Simulation summary

With r2SCAN, with independent particles, we obtain for intermetallic Rh13Ag3In14 (P-3m1, No. 164) a film extinction coefficient at 193 nm of 1.91, a film refractive index at 193 nm of 2.29 and a thickness for OD 3 at 193 nm of 54 nm. Calculations on Na4Ba3Ge2N6 (C2/m, No. 12) with r2SCAN with the gap of HSE06, with independent particles yield a film extinction coefficient at 193 nm of 1.23 and a film refractive index at 193 nm of 2.17. Calculations on CoRuB2 (Cmcm) with r2SCAN, with independent particles yield a film extinction coefficient at 193 nm of 1.97 and a film refractive index at 193 nm of 2.22. With r2SCAN, with independent particles, we obtain for manganese beryllium boride (Mn4BeB3) (Imm2, No. 44) a film extinction coefficient at 193 nm of 1.92, a film refractive index at 193 nm of 1.87 and a thickness for OD 3 at 193 nm of 55 nm. Calculations on barium rhenium sulfide (Ba2Re6S11) (R-3c, No. 167) with r2SCAN with the gap of HSE06, with independent particles yield a film extinction coefficient at 193 nm of 2.10 and a film refractive index at 193 nm of 2.37. With r2SCAN, with independent particles, we obtain for DyErNi3P3O (P4/nmm, No. 129) a film extinction coefficient at 193 nm of 1.33 and a film refractive index at 193 nm of 2.21. With r2SCAN with the gap of HSE06, with independent particles, we obtain for Ga2Al3SeI9 (R-3, No. 148) a film extinction coefficient at 193 nm of 1.30 and a film refractive index at 193 nm of 2.21. With r2SCAN, with independent particles, we obtain for Nb3Ge (niobium-germanium) (P4_2/n, No. 86) a film extinction coefficient at 193 nm of 2.43, a film refractive index at 193 nm of 1.67 and a thickness for OD 3 at 193 nm of 44 nm. Calculations on TaWB2 (Pmc21) with r2SCAN, with independent particles yield a film extinction coefficient at 193 nm of 2.20, a film refractive index at 193 nm of 2.20 and a thickness for OD 3 at 193 nm of 47 nm. Calculations on palladium gallium bromide (Pd5GaBr2) (I4/mmm, No. 139) with r2SCAN, with independent particles yield a film extinction coefficient at 193 nm of 1.17 and a film refractive index at 193 nm of 1.76. Calculations on SrCaSbI (R3m, No. 160) with r2SCAN with the gap of HSE06, with independent particles yield a film extinction coefficient at 193 nm of 1.46 and a film refractive index at 193 nm of 1.73. Calculations on yttrium palladium oxide (Y2Pd2O5) (P4_2/m, No. 84) with r2SCAN with the gap of HSE06, with independent particles yield a film extinction coefficient at 193 nm of 1.03 and a film refractive index at 193 nm of 2.32. With r2SCAN, with independent particles, we obtain for tantalum manganese germanide (Ta2Mn3Ge) (P6_3/mmc, No. 194) a film extinction coefficient at 193 nm of 2.34, a film refractive index at 193 nm of 1.60 and a thickness for OD 3 at 193 nm of 46 nm. With r2SCAN+U with the gap of HSE06, with independent particles, we obtain for copper zirconium oxide (Cu2ZrO4) (I4_1/a, No. 88) a film extinction coefficient at 193 nm of 0.58 and a film refractive index at 193 nm of 2.24. With r2SCAN, with independent particles, we obtain for zinc hafnium selenide (ZnHf4Se8) (Pmma, No. 51) a film extinction coefficient at 193 nm of 1.97, a film refractive index at 193 nm of 2.28 and a thickness for OD 3 at 193 nm of 53 nm. Calculations on rhenium osmium boride (ReOsB4) (P-6m2, No. 187) with r2SCAN, with independent particles yield a film extinction coefficient at 193 nm of 2.27, a film refractive index at 193 nm of 2.33 and a thickness for OD 3 at 193 nm of 46 nm. With r2SCAN+U with the gap of HSE06, with independent particles, we obtain for TiVSiO6 (P4_2nm, No. 102) a film extinction coefficient at 193 nm of 1.12 and a film refractive index at 193 nm of 2.03. With r2SCAN, with independent particles, we obtain for intermetallic Re2Al (I4/mmm, No. 139) a film extinction coefficient at 193 nm of 2.81, a film refractive index at 193 nm of 1.73 and a thickness for OD 3 at 193 nm of 38 nm. Calculations on gallium hafnium niobium oxide (GaHfNbO6) (P4_2nm, No. 102) with r2SCAN with the gap of HSE06, with independent particles yield a film extinction coefficient at 193 nm of 1.43 and a film refractive index at 193 nm of 1.97. With r2SCAN with the gap of HSE06, with independent particles, we obtain for Ba4CaSnNb2O12 (R-3m, No. 166) a film extinction coefficient at 193 nm of 1.08 and a film refractive index at 193 nm of 2.48. Calculations on niobium vanadium oxide (NbV3O8) (Immm, No. 71) with r2SCAN+U with the gap of HSE06, with independent particles yield a film extinction coefficient at 193 nm of 1.38 and a film refractive index at 193 nm of 2.20. Calculations on SiSeS (I212121) with r2SCAN with the gap of HSE06, with independent particles yield a film extinction coefficient at 193 nm of 2.00 and a film refractive index at 193 nm of 2.76. With r2SCAN, with independent particles, we obtain for intermetallic TiZn2Sn (P4/mmm, No. 123) a film extinction coefficient at 193 nm of 2.84, a film refractive index at 193 nm of 0.90 and a thickness for OD 3 at 193 nm of 39 nm. Calculations on Cd2Te3I2Br2 (P-3m1, No. 164) with r2SCAN+D4 with the gap of HSE06, with independent particles yield a film extinction coefficient at 193 nm of 1.28 and a film refractive index at 193 nm of 1.97.